{"formula": "ZrTaC2", "sg": "R-3m", "case": "Ti_{Zr} defect, 1/8 substitution", "xc": "HSE06", "substitutional energy [eV]": 0.28}
{"formula": "La2Cu2O5", "sg": "Pbam", "case": "Ta substituting for Cu, 1 in 8", "xc": "r2SCAN+SOC", "substitutional energy [eV]": -5.51}
{"formula": "Sr3SbO6", "sg": "R-3", "case": "Ta_{Sr} defect (site 1 of 2), 1/12 substitution", "xc": "r2SCAN+D3(BJ)-ATM+SOC", "substitutional energy [eV]": -8.21}
{"formula": "KBS2", "sg": "R-3c", "case": "Rb substituting for K, 1 in 6", "xc": "r2SCAN", "substitutional energy [eV]": 0.01}
{"formula": "Pt2CuIn4", "sg": "R-3m", "case": "Ag_{Pt} defect, 1/8 substitution", "xc": "optB88-vdW", "remark": "doubtful: it includes the strain energy of another functional's geometry", "substitutional energy [eV]": 1.24}
{"formula": "Sc2S2Se", "sg": "Immm", "case": "Ti_{Sc} defect, 1/18 substitution", "xc": "MACE-MPA-0 (machine-learned potential)", "substitutional energy [eV]": 1.64}
{"formula": "TiIrCo6", "sg": "P4/mmm", "case": "Pt_{Ir} defect, 1/4 substitution", "xc": "r2SCAN", "remark": "doubtful", "substitutional energy [eV]": -0.23}
{"formula": "ZrSn3S5Te3", "sg": "P3m1", "case": "Br substituting for S (site 1 of 5), 1 in 15", "xc": "r2SCAN+SOC", "remark": "doubtful: it includes the strain energy of another functional's geometry", "substitutional energy [eV]": -0.32}
{"formula": "GaAl3As4", "sg": "I-42m", "case": "Cd_{Al} defect (site 1 of 2), 1/12 substitution", "xc": "SevenNet-l3i5 (machine-learned potential)", "substitutional energy [eV]": 0.88}
{"formula": "La2Rh2In", "sg": "P4/mbm", "case": "Ce_{La} defect, 1/12 substitution", "xc": "MACE-MPA-0 (machine-learned potential)", "substitutional energy [eV]": -0.18}
{"formula": "AgCuAl2S4", "sg": "I-42m", "case": "In_{Al} defect, 1/8 substitution", "xc": "MACE-MPA-0 (machine-learned potential)", "substitutional energy [eV]": 1.20}
{"formula": "TiNiSb", "sg": "F-43m", "case": "Cu_{Ni} defect, 1/8 substitution", "xc": "HSE06", "remark": "doubtful: it includes the strain energy of another functional's geometry", "substitutional energy [eV]": 1.78}
{"formula": "Nb5Se4", "sg": "I4/m", "case": "Li_{Nb} defect (7-fold site), 1/15 substitution", "xc": "PET-OMat-S (machine-learned potential)", "substitutional energy [eV]": -0.82}
{"formula": "Sc2Ir2O7", "sg": "Fd-3m", "case": "Bi substituting for Ir, 1 in 8", "xc": "HSE06", "substitutional energy [eV]": -0.64}
{"formula": "Y2CuTe", "sg": "P2_1/m", "case": "Cd_{Cu} defect, 1/8 substitution", "xc": "PET-OMat-S (machine-learned potential)", "substitutional energy [eV]": -0.07}
{"formula": "Ba2GeBi2", "sg": "C2/m", "case": "Sr substituting for Ba (10-fold site), 1 in 12", "xc": "vdW-DF3-opt1", "remark": "doubtful: it includes the strain energy of another functional's geometry", "substitutional energy [eV]": 0.35}
{"formula": "Sc4Sb2AsTe", "sg": "P2/m", "case": "Ga_{Sc} defect (next to 2 As, 3 Sb and 1 Te), 1/16 substitution", "xc": "LDA", "remark": "doubtful: it includes the strain energy of another functional's geometry", "substitutional energy [eV]": 2.93}
{"formula": "InBiO4", "sg": "P2/c", "case": "Cl_{O} defect (next to 2 Bi and 1 In), 1/16 substitution", "xc": "r2SCAN", "substitutional energy [eV]": 1.64}
{"formula": "Cd2Hg2Se3Te", "sg": "P1", "case": "Bi_{Hg} defect (next to 2 Se and 2 Te), 1/8 substitution", "xc": "vdW-DF3-opt2", "remark": "doubtful: it includes the strain energy of another functional's geometry", "substitutional energy [eV]": 0.77}
{"formula": "TaMo3Se7Te", "sg": "P1", "case": "As_{Se} defect (site 1 of 7), 1/14 substitution", "xc": "HSE06+D3(BJ)", "remark": "doubtful: it includes the strain energy of another functional's geometry", "substitutional energy [eV]": 1.64}
{"formula": "LaTiNbO6", "sg": "C2", "case": "F_{O} defect (site 2 of 6), 1/24 substitution", "xc": "HSE06", "substitutional energy [eV]": 0.00}
{"formula": "YSc3Sb4", "sg": "Cmmm", "case": "Zr_{Sc} defect (site 1 of 2), 1/12 substitution", "xc": "PBEsol", "substitutional energy [eV]": 0.53}
{"formula": "enargite-type Cu3PS4", "case": "Te_{Cu} defect (site 1 of 2), 1/12 substitution", "xc": "r2SCAN", "substitutional energy [eV]": 3.13}
{"formula": "CaPt2O4", "sg": "P42/mmc", "case": "Sb substituting for Pt, 1 in 8", "xc": "SevenNet-l3i5 (machine-learned potential)", "substitutional energy [eV]": -1.81}
{"formula": "Ir3Cu4Al3", "sg": "P-1", "case": "Ag_{Cu} defect (next to 4 Al, 4 Cu and 3 Ir), 1/12 substitution", "xc": "optB88-vdW", "remark": "doubtful: it includes the strain energy of another functional's geometry", "substitutional energy [eV]": 0.39}
{"formula": "Sc2HfN3", "sg": "P-3m1", "case": "P_{N} defect (next to 3 Hf and 3 Sc), 1/12 substitution", "xc": "r2SCAN+SOC", "substitutional energy [eV]": 3.61}
{"formula": "W2Mo2S7Te", "sg": "Pm", "case": "Br substituting for Te, 1 in 4", "xc": "optB88-vdW", "remark": "doubtful: it includes the strain energy of another functional's geometry", "substitutional energy [eV]": 0.20}
{"formula": "Sc5Si3", "sg": "P6_3/mcm", "case": "Mg_{Sc} defect (15-fold site), 1/20 substitution", "xc": "r2SCAN", "substitutional energy [eV]": 1.14}
{"formula": "Y3Ge5", "sg": "P-62c", "case": "Ca substituting for Y, 1 in 12", "xc": "PET-OMat-S (machine-learned potential)", "substitutional energy [eV]": 0.68}
{"formula": "diamond cubic Si", "sg": "Fd-3m", "case": "Br substituting for Si, 1 in 54", "xc": "r2SCAN", "remark": "doubtful", "substitutional energy [eV]": 2.83}
{"formula": "A15 V3Ge", "sg": "Pm-3n", "case": "Re_{Ge} defect, 1/8 substitution", "xc": "PBEsol", "substitutional energy [eV]": 0.41}
{"formula": "Hf6RhSn2", "sg": "P-62m", "case": "Nb_{Hf} defect (13-fold site), 1/18 substitution", "xc": "HSE06", "substitutional energy [eV]": 0.42}